According to r2SCAN on r2SCAN+rVV10 geometries, reacted Br2 (split into 2 × Br (on Ti)) on bare, unpassivated (100) TiN (coverage 0.86 per nm²) (remark: other products may be lower) has a work function of the adsorbate-covered surface of 4.56 eV.
At the harmonic transition-state theory on RPBE//rev-vdW-DF2 level, CH3CHCH2* scission to CH2CHCH2* + H* on Si-terminated PtSi (011) (axis convention b < a < c) precovered by 15.8 Si nm⁻² (1.58 nm² cell) (remark: the barrier may be too high, as the path starts above the reactants' lowest state; the surface itself rearranges; the search may have missed a lower arrangement of the layer) shows a log10 of the reactive sticking probability at 300 °C of -10.9.